First-principles data

Compound & Symmetry & Case & Method & Wavenumber of the lowest-lying optical phonon at the Brillouin zone centre (negative if imaginary) [1/cm] \\
\hline
tetragonal CaTiO3 & I4/mcm & -1.5% uniaxial strain along [110] & DFT-r2SCAN & -100.1 \\
TaCl$_3$Br & C2/m, No. 12 & - & DFT (LDA) & 51.29 \\